Computed values

At the MACE-MPA-0 (machine-learned potential) level, tetragonal Li2PdH4 in I4/mmm (+3% biaxial strain parallel to (001)) shows a volume per atom of 10.3 A^3/atom.

According to GFN1-xTB (tight binding), monoclinic GeSi2N4 in Cc (ε_[001] = -1%, uniaxial) (remark: doubtful) has a hole eff. mass (directional harmonic avg.) of 2.771 mₑ.

According to DFT (r2SCAN), cubic LiBiHfTiO6 in F-43m has a calculated Eg^dir of 1.789 eV.

According to DFT-PBEsol, monoclinic In2GaAl3N6 in Cm (ε_[100] = -1.2%, uniaxial) has an effective mass of electrons of 0.19 mₑ.

According to SevenNet-0 (machine-learned potential), tetragonal Cd2HfZrO6 in P4/mmm has an enthalpy of formation of -2.18 eV/atom.

According to r²SCAN+D3(BJ), Sn5ZnO6 in Pmm2 (+2% uniaxial strain along [010]) has a hole eff. mass (directional harmonic avg.) of 0.826 mₑ, an E(ε) − E(0) of 0.606 meV atom⁻¹ and a uniaxial stress (tension positive) of 0.609 GPa.

At the PET-OMat-S (machine-learned potential) level, a 2D slab of GaS (remark: without LO-TO splitting) shows a highest optical phonon frequency at Γ of 345 cm^-1.

At the DFT (r2SCAN) level, trigonal Zn6S5Se in P3m1 (remark: doubtful: it includes the strain energy of another functional's geometry) shows an enthalpy of formation of -0.95 eV/atom.

According to hybrid DFT (HSE06), Cu3SbS4 in I-43m has a calculated Eg^dir of 1.703 eV. Experimentally, Cu3SbS4 (famatinite, I-42m) has a band gap of 0.74 eV (298 K).

At the DFT-PBE level, Na3CoO3 in I-43m (-1.5% uniaxial strain along [001]) shows a net magnetization of 0.57 μ_B/atom.

At the DFT (r2SCAN) level, monoclinic Ca4SnPbO8 in P2/m (-3% biaxial strain parallel to (100)) shows an a-axis length of 5.916 Å, a b-axis lattice constant of 3.233 Å, a c of 9.479 Å, a volumetric mass density of 5.626 g/cm³, an average distance from each atom to its closest neighbor of 2.172 Å and a minimum first-shell distance around O of 2.016 Å.

According to DFT-PBE, orthorhombic ZrWO5 in Pmm2 has an effective mass of electrons of 0.67 mₑ.